compound & symmetry & case & functional & remark & result \\
\hline
zinc-blende GeSi & F-43m & Ni on Ge's site & r²SCAN with HSE06 band edges & further charges may be stable & emission linewidth at room temperature for electron capture by the 0 charge state 0.23 eV \\
Y2Mo3O12 & P-421m & Zr on Y's site & r²SCAN with HSE06 band edges & further charges may be stable & (+/0) CTL above the VBM 3.78 eV; (+/0) CTL below the CBM 1.24 eV \\
Ba$_2$SSe & R-3m & potassium substitutional on barium ($\mathrm{K_{Ba}}$) & r²SCAN+rVV10 with HSE06 band edges & further charges may be stable & emission linewidth at room temperature for electron capture by the 0 charge state 0.35 eV \\
(001)-oriented S-Al$_2$CuMg surface & - & Al termination above Al & r2SCAN & - & electron work function 4.3 eV \\
(011)-oriented Na$_2$O$_8$PTmW surface & Ibca & Na termination above Tm & r2SCAN & 4f levels left out & E$_{SS}$ − E$_V$ (filled surface states) 0.32 eV; isotropic part of the surface stress tensor (positive for tension) 0.3 N/m \\
(22-1)-oriented monoclinic potassium yttrium tungstate surface & - & half a layer of O termination above O, KWO, half a layer of O and YO, from the bulk band edges & HSE06 & - & electron affinity 3.5 eV \\
SrSeO4 & P21/c & Na on Sr's site & r²SCAN with HSE06 band edges & - & ZPL of the conduction-band-to-defect transition (initial charge state 0) 4.37 eV; E$_{rel}$ (e⁻ capture at q = 0) 1.41 eV; ⟨ħω⟩ (e⁻ capture, initial q = 0) 57 meV; Huang–Rhys factor S (lower bound, electron capture, q = 0) 24.7; classical energy barrier to non-radiative electron capture by the defect in charge state 0 1.56 eV; emission peak energy for radiative electron capture in charge state 0 2.96 eV \\
CaP$_2$SrZn & Cmc2$_1$ & calcium-on-zinc antisite defect ($\mathrm{Ca_{Zn}}$), at the chemical potential limit most favorable to the defect & r²SCAN with HSE06 band edges & - & defect formation energy at mid-gap 0.88 eV \\
PdSi$_{0.75}$Ge$_{0.25}$ & Pnma & random alloy & r2SCAN & - & average nearest-neighbor distance d(Pd–Ge) 2.57 Å; average nearest-neighbor distance d(Pd–Si) 2.52 Å; average first-neighbour Ge–Ge interatomic distance 2.84 Å; average nearest-neighbor distance d(Ge–Si) 2.83 Å; average first-neighbour Si–Si interatomic distance 2.80 Å \\
(111)-oriented Heusler AlNi$_2$Ti surface & - & Ni termination above Al and, on the other side, Ti termination above Ni & r2SCAN & - & mean surface energy γ 2.32 J/m2; isotropic part of the mean tensile surface stress 2.3 N/m \\
AlSiSe3 & P-31m & S on Se's site, in the growth that favours it most & r²SCAN+rVV10 with HSE06 band edges & - & defect formation energy at mid-gap 0.19 eV \\
(010)-oriented potassium metavanadate surface & Pbcm & O termination above K & r2SCAN & - & surface energy σ 0.3 J/m2 \\